## gaseous WCl6, name: tungsten hexachloride
ωB97M-V//ωB97X-D3(BJ) results
remark: not checked against measurements
vertical ionization energy: 11.26 eV
adiabatic ionization potential: 10.16 eV
vertical EA: 4.21 eV
adiabatic EA: 4.44 eV
vertical photodetachment energy of the anion: 4.58 eV

## reaction MoCp2Cl2* + AlH3* → MoCp2Cl* + AlH3Cl* on Mo(110)
rev-vdW-DF2 results
remark: this method puts whole depositions too far uphill; a bond is so stretched that an adsorbate may be little more than its pieces
reaction energy with each species adsorbed separately: -2.78 eV